Calculated properties

A neutral S vacancy (site 2 of 4) in a sheet of Hf3PtS8 (36-atom cell) was studied in r²SCAN, where its IP equals 6.0 eV.
Within HISS, the (10-11) surface of Na2ThAs2 [P-3m1, trigonal] (6.9 Å thick) is found to have an IP of 3.4 eV.
Within HSE03, the (110) surface of Be2SeTe [I-42d, tetragonal] (11.4 Å thick) is found to have an IP of 6.0 eV.
A sheet of InSbGeTe4 [R3m] (1 layer) was studied in rev-vdW-DF2 (remark: doubtful), where its IP equals 5.5 eV.